Crystal	Space group	System	Method	Remark	DOS near E_F (about ±0.4 eV) [states/eV per atom]
tetragonal ordered ScHf0.5Zr2Ti0.5	P4/mmm	O_{i}^{0} center, 32 atoms per supercell	DFT-PBEsol	-	1.327
monoclinic Pd1 Pt3 Si8	C2/m	-	GAM	doubtful: the k-mesh, or the interpolation on it, may be too coarse	0.311
rock-salt NbC	-	Rh_{Nb} center, 1/27 substitution	AM05	-	0.408
tetragonal Ru3 V2 Zn1	P4/mmm	Cu_{Ru} center (next to 6 Ru and 8 V), 1/12 substitution	DFT-PBEsol	-	0.562